First-principles data

Formula & Symmetry & Functional & Plasma energy of the free electrons [eV] \\
\hline
orthorhombic La$_{3}$Rh$_{4}$P$_{4}$ & Immm & r²SCAN, from the optical spectrum & 2.34 \\
monoclinic YCBr & C2/m & r²SCAN, from the optical spectrum & 3.76 \\